Calculated properties

1. In2BiTe (space group R-3m): OFR2 formation energy -0.17 eV per atom
2. InGa2BAs4 (space group R3m, no. 160): MACE-MPA-0 (machine-learned potential) volume 22.8 Å³ per atom
3. BaSr3Cu4Sb4 (space group C2/m, no. 12): PBEsol (remark: without LO-TO splitting) highest zone-center phonon 192 cm⁻¹
4. LuB2C2 (space group I4/mcm): r2SCAN phonon-limited resistivity at 300 K 16.8 μΩ cm
5. PbWO3 (space group Pm-3m): vdW-DF3-opt1 lowest optical phonon at the zone centre (negative if imaginary) 69.60 cm⁻¹
6. ZrWAlC (space group P-3m1, no. 164): HSE06 calculated band gap 0.00 eV
7. MgCuP (space group P4/nmm, no. 129): PBEsol formation energy -0.45 eV per atom
8. InAl3P3Sb (space group P3m1, no. 156): MS2 (remark: doubtful) electron effective mass 0.35 electron masses
9. Sn6Si3Ge (space group R3m, no. 160), -0.5% uniaxial strain parallel to [11-20]: MACE-MPA-0 (machine-learned potential) (remark: without LO-TO splitting) highest zone-center phonon 301 cm⁻¹
10. VSn2S3Se3 (space group R3), +2.4% biaxial strain in the (0001) plane: r2SCAN+D3(BJ) lowest optical phonon at the zone centre (negative if imaginary) 59.87 cm⁻¹
11. Sn3Ge2S10 (space group P-3m1), -2.4% biaxial strain in the (0001) plane, other dimensions held: rVV10 (remark: without LO-TO splitting) highest zone-center phonon 366 cm⁻¹
12. ZnTe (space group P6_3mc, no. 186): DSH calculated smallest direct gap 2.592 eV; vs observed: ZnTe (sphalerite, F-43m): band gap = 2.2 eV
13. Sn6SiS2O6 (space group R3m): rVV10 volume 21.9 Å³ per atom
14. NaSe3 (space group Imm2, no. 44): r2SCAN density 4.038 g/cm³, mean distance to the nearest neighbour 2.477 Å, lattice constant a 3.638 Å, lattice constant b 7.429 Å, lattice constant c 7.908 Å, mean distance from the Se site to its first shell of neighbours 2.297 Å
15. In4Al3N7 (space group R3m): HSE06 (remark: doubtful: two programs disagree under PBEsol) formation energy -0.46 eV per atom
16. PtGaAgZn (space group P4mm): AM05 density of states within about 0.2 eV of the Fermi level 0.329 states/eV per atom
17. Sr2ScNbO6 (space group R-3, no. 148): r2SCAN calculated smallest direct gap 3.630 eV
18. BaPdCuAl (space group R3m, no. 160): PBEsol volume 23.2 Å³ per atom
19. SiO2 (space group C222_1, no. 20), +1.2% [100]/[010] shear strain: r2SCAN mean distance to the nearest neighbour 1.607 Å, shortest distance from O to its first shell of neighbours 1.602 Å, longest distance from O to its first shell of neighbours 1.614 Å
20. RuTi3CN (space group Amm2, no. 38): HSE06 formation energy -0.82 eV per atom
21. TaNbCTe2 (space group C2/m, no. 12): LDA density of states within about 0.2 eV of the Fermi level 0.228 states/eV per atom
22. In3AlAs2SbP (space group Cm, no. 8): LDA calculated band gap 0.15 eV
23. LaYPtGe (space group Amm2, no. 38): r2SCAN density of states within about 0.2 eV of the Fermi level 0.465 states/eV per atom, mean Fermi velocity 3.434 10⁵ m/s, Drude plasma energy (mean over directions) 2.724 eV, resistivity times mean free path, ρλ (mean over directions) 32.10 10⁻¹⁶ Ω m²
24. rock salt HfC (space group Fm-3m, no. 225): r2SCAN phonon-limited resistivity at 300 K 13.3 μΩ cm; vs observed: resistivity = 45 μΩ cm (rock salt)